{"formula": "BaCu6SeTe6", "sg": "P2, No. 3", "case": "substitutional Sb on the Te site (Sb_Te) (site 2 of 4), 1 in every 12 substituted", "xc": "DFT (r2SCAN)", "ΔE_sub [eV]": 0.81}
{"formula": "rubidium palladium silver fluoride (Rb2PdAgF6)", "sg": "I4/mmm, No. 139", "case": "neutral Rb self-interstitial (Rb_i), periodic cell with 30 atoms", "xc": "DFT (PBEsol)", "maximum atomic displacement in the host lattice [angstrom]": 0.627}
{"formula": "SiO2", "sg": "P1, No. 1", "case": "substitutional Be on the Si site (Be_Si) (site 2 of 4), 1 in every 8 substituted", "xc": "DFT (r2SCAN)", "reflectance at 589 nm [%]": 2.627, "optical constant n at 589 nm": 1.298, "589 nm extinction coefficient": 0.227, "optical constant n at 193 nm": 1.479, "193 nm extinction coefficient": 0.015}
{"formula": "ordered Cs2K0.5Na0.5As", "sg": "P-6m2, No. 187", "xc": "DFT (r2SCAN)", "formation enthalpy [eV/atom]": -0.45}
{"formula": "indium gallium telluride (In2GaTe3)", "sg": "I4/mmm, No. 139", "case": "(110) face, film 12.1 angstroms in thickness", "xc": "PET-OMAD-S (machine-learned potential)", "surface energy γ [J m⁻²]": 0.17}
{"formula": "intermetallic AgCu3", "sg": "C2/m, No. 12", "case": "substitutional Pd on the Cu site (Pd_Cu) (next to 4 Ag and 8 Cu), 8.33% Pd substitution", "xc": "DFT (r2SCAN)", "mean density of states in a window of roughly ±0.4 eV centred on E_F [states/eV per atom]": 0.279}
{"formula": "WPO4F", "sg": "C2/c, No. 15", "case": "neutral O-site vacancy (V_O) (site 1 of 2), supercell size: 28 atoms, reference: pure elements", "xc": "DFT (r2SCAN)", "formation enthalpy [eV]": 3.39}
{"formula": "intermetallic Mn3Pt4Ni4", "sg": "Immm, No. 71", "xc": "DFT (PBEsol)", "total magnetic moment per atom [μB per atom]": 0.86}